Simulation summary

Crystal	Case	Theory	Remark	Bader charge on the adsorbate (net, positive for electron loss) [e]	E_vac(after adsorption) − E_vac(before adsorption) [eV]
ZrCl4 adsorbed on GaN(0001), with H on three in four of the top Ga atoms	coverage 0.95 per nm², intact	r2SCAN+rVV10	the slab has an unscreened polarization field; a bond of the surface opens	-0.01	-0.23